Within GW (G0W0 from HSE06), Cu2MoTe4 in I-42m, No. 121 is found to have a computed energy band gap of 0.97 eV.

Within r²SCAN-L, Al3BN3Sb in P3m1, No. 156 is found to have a density of states within about 0.2 eV of the Fermi energy of 0.150 states/eV per atom.

Within DFT-PBEsol, Cl6CsMnNi in P312, No. 149 is found to have a density of 3.009 g/cm3, a mean nearest-neighbour distance of 2.473 Å, a lattice parameter along the a axis of 6.146 Å, a c lattice constant of 7.746 Å and an average nearest-neighbor distance at the 6-coordinate Ni site of 2.354 Å.

Co10MoTa in R-3, No. 148 was studied in DFT-r2SCAN, where its magnetization M equals 1.10 Bohr magnetons per atom.

GaSb2Se in R3m was studied in rev-vdW-DF2, where its computed energy band gap equals 0.00 eV.

Within PET-MAD-S 1.6 (machine-learned potential), Ag3Cu3La2Sr in P-62m, No. 189 is found to have a V/N of 23.1 A^3/atom.

Within DFT-r2SCAN, Pt3Ta in Fm-3m, No. 225 (using the TaCu3 cell parameters) is found to have a mean nearest-neighbour distance of 2.566 Å and an average nearest-neighbor distance at the 8-coordinate Pt site of 2.566 Å.

Ca2NiO6Pd in R3, No. 146 was studied in RPA@r²SCAN, where its ΔE_f equals -1.64 eV/atom.

AsFeNi in P-62m, No. 189 (UUD spin structure) was studied in optB86b-vdW, where its density of states within about 0.2 eV of the Fermi energy equals 0.818 states/eV per atom, its spin polarization near E_F equals -15.85 %, its maximum atom-resolved spin moment equals 2.084 Bohr magnetons and its energy relative to the FM-initialized state equals 15.15 meV per Fe atom.

Within DFT-HSE06, Ir4CuAuZn6 in P2/m is found to have a density of states within about 0.4 eV of the Fermi energy of 0.182 states/eV per atom.

B2CrNb in Amm2, No. 38 was studied in DFT-r2SCAN, where its density of states within about 0.2 eV of the Fermi energy equals 0.512 states/eV per atom and its mean carrier speed at the Fermi energy equals 3.888 10⁵ m/s.

KLiCrO4 in I-4 (+1% biaxial strain in the (001) plane) was studied in PET-MAD-S 1.6 (machine-learned potential), where its energy difference ΔE with respect to the unstrained lattice equals 0.363 meV per atom and its ⟨σ_∥⟩ (tension positive) equals 0.341 GPa.

Within MACE-MPA-0 (machine-learned potential), FeNiPt6 in P4/mmm, No. 123 is found to have a V/N of 14.8 A^3/atom.

Within r²SCAN+D3(BJ), Hf3S3Se2Te in P3m1, No. 156 is found to have a V/N of 24.4 A^3/atom.

CdO6SnZn3 in R3m, No. 160 was studied in SevenNet-l3i5 (machine-learned potential), where its ΔE_f equals -1.31 eV/atom.

Within PET-OMat-S (machine-learned potential), Cu2NbNi2Ti in P-3m1, No. 164 is found to have a bulk modulus B_0 of 163 GPa.

Within DFT (LDA), Al3AsN2 in I-4m2, No. 119 (under biaxial strain of +1.5% in the (001) plane) is found to have a lowest optical phonon frequency at Γ (imaginary shown as negative) of 135.2 cm^-1.

Within DFT (LDA), Cd2Mg3Pd4 in P-3m1, No. 164 is found to have a density of states within about 0.2 eV of the Fermi energy of 0.349 states/eV per atom.

V6NiGe in Pm-3 was studied in DFT-PBEsol, where its V/N equals 12.7 A^3/atom.

ordered Mo0.5W0.5O3 in P4mm, No. 99 (-2.4% strain along [110], no Poisson relaxation) was studied in DFT-PBEsol, where its σ (uniaxial, tension positive) equals -13.04 GPa.

Within DFT-PBEsol, Ag2Yb in Fd-3m, No. 227 is found to have a bulk modulus B_0 of 69 GPa.

Ge2La3Sn4 in C2/m, No. 12 was studied in DFT-PBEsol, where its bulk modulus B_0 equals 62 GPa.

Within r²SCAN+SOC, GeNb2 in I4/mcm, No. 140 is found to have a density of states within about 0.2 eV of the Fermi energy of 0.635 states/eV per atom.

Within PET-OMAD-S (machine-learned potential), PbYZn in P6_3/mmc, No. 194 is found to have a VRH shear modulus G of 37.31 GPa, a Young's modulus (Voigt–Reuss–Hill average) of 92.75 GPa, a C11 of 119.2 GPa, a C12 of 43.84 GPa, a C13 of 41.05 GPa and a C33 of 70.30 GPa.

ordered Mg0.8Zn0.2Se0.2Te0.8 in Cm, No. 8 (under biaxial strain of +1.5% in the (001) plane) was studied in DFT-r2SCAN, where its computed E_g (direct) equals 2.572 eV.

TiMo5Al2 in P-4m2 was studied in SevenNet-l3i5 (machine-learned potential), where its ΔE_f equals -0.32 eV/atom.

MnGa2Al6 in P-62c was studied in BEEF-vdW, where its computed energy band gap equals 0.00 eV.

Within DFT-PBEsol, Co2Cu2Ni3 in R3m, No. 160 is found to have a ΔE_f of 0.03 eV/atom.

B4CoFeNi6 in Amm2, No. 38 (at p = 8 GPa) was studied in DFT-r2SCAN, where its density of states within about 0.4 eV of the Fermi energy equals 0.638 states/eV per atom, its spin polarization near E_F equals -31.47 % and its maximum atom-resolved spin moment equals 2.613 Bohr magnetons.

Within DFT (LDA), AgIn2Zn in R-3m, No. 166 (under biaxial strain of +2.4% in the (0001) plane) (remark: doubtful) is found to have a mean carrier speed at the Fermi energy of 9.633 10⁵ m/s.

CdCu2I4 in I-42m, No. 121 was studied in MS0, where its computed energy band gap equals 1.63 eV.

Within SevenNet-0 (machine-learned potential), Ca5Pt4 in C2/m, No. 12 (under biaxial strain of +1.5% in the (001) plane) is found to have a V/N of 24.6 A^3/atom.